DFT results

When a surface Hf atom (bonded to 6 O, and to Cl of the adsorbate; 1.4 Å below the adsorbate-free surface's top heavy atom; one of 3 alike) beside the adsorbed product of the step HfCl4 → HfCl3* + Cl* on bare (-111) surface of monoclinic HfO2 (adsorbed at a surface density of 0.76 × 10¹⁴ per cm²) is calculated with r²SCAN+rVV10 (remark: the product may have lower forms), the minimum bond distance r_min(Hf–O) is 2.08 Å, the largest bond length d(Hf–O) is 2.15 Å and the hafnium–chlorine bond distance to the adsorbate is 2.77 Å.